Simulation summary

[rev-vdW-DF2//r²SCAN+rVV10] Si(110), with one H on each top Si atom, etch step (*Si)(*SiH)2SiF + HF(g) + H2O(g) → (*Si)(*SiH)SiF2 + *SiH2 + H2O(g) (HF breaking the Si-Si chain bond, with H2O as the proton's relay), 1.25 nm² cell (remark: r2SCAN+rVV10 missed its lab check on barriers; a lower path may exist): forward barrier from the adsorbed state = 1.73 eV, transition state energy ETS referenced to the free reactants = 0.95 eV, ΔE‡_rev (adsorbed products → TS) = 1.41 eV
[r²SCAN+rVV10] β-Si3N4(0001) slab with 6.0 OH and 6.0 NH surface sites per nm², reaction O-H* + AlMe3 → O-AlMe2* + CH4 (first ligand exchange), calculated in a cell of 1.50 square nanometers (remark: this method missed its lab check on barriers): forward barrier from the adsorbed state = 0.63 eV, transition state energy ETS referenced to the non-interacting reactants = -0.58 eV, ΔE‡_rev (adsorbed products → TS) = 1.71 eV